Simulation summary

Task: estimate the HSE06 result for GaB2As3 in Imm2.
Answer: V/N 16 Å^3/atom

Task: estimate the r²SCAN result for the magnesium hafnium zirconium antimonide Mg2HfZrSb4 in P2/m.
Answer: V/N 26 Å^3/atom